Simulation summary

Within r2SCAN+rVV10, an unsupported (110) nanosheet comprising 5 cationic layers of m-Hf0.5Zr0.5O2 (P21/c) (plane-by-plane Hf/Zr ordering, uncovered surfaces) (remark: this method missed its lab check) is found to have a change from the bulk in the spacing between cation layers 1 and 2 (counted from the face with the higher vacuum level) of -11.4 %, a change from the bulk in the spacing between cation layers 2 and 3 (counted from the face with the higher vacuum level) of 5.9 %, a change from the bulk in the spacing between cation layers 3 and 4 (counted from the face with the higher vacuum level) of 4.0 % and a change from the bulk in the spacing between cation layers 4 and 5 (counted from the face with the higher vacuum level) of -13.4 %.

Within r2SCAN+rVV10, free-standing HfO2(111) (cubic P-43m parent phase, thickness of 5 cation layers) (at -1.5% biaxial strain, bare, held to its symmetry) (remark: this method missed its lab check; keeps its phase only while its symmetry is held) is found to have a change from the bulk in the spacing between cation layers 1 and 2 (counted from the polarization's positive face) of -2.0 %, a change from the bulk in the spacing between cation layers 2 and 3 (counted from the polarization's positive face) of -0.2 %, a change from the bulk in the spacing between cation layers 3 and 4 (counted from the polarization's positive face) of -0.2 % and a change from the bulk in the spacing between cation layers 4 and 5 (counted from the polarization's positive face) of -2.1 %.

Within r2SCAN+rVV10, a polar o-phase (Pca21) ZrO2 (010) film with 8 layers of metal ions and vacuum on both sides (c as the polar axis, 2 O removed from each side per 27 Å² cell, 2 F added for every O removed) (remark: not checked against measurements) is found to have a change from the bulk in the spacing between cation layers 1 and 2 (counted from the surface, mean of both faces) of 8.8 %, a change from the bulk in the spacing between cation layers 2 and 3 (counted from the surface, mean of both faces) of -1.6 %, a change from the bulk in the spacing between cation layers 3 and 4 (counted from the surface, mean of both faces) of 1.5 % and a change from the bulk in the spacing between cation layers 4 and 5 (counted from the surface, mean of both faces) of -0.3 %.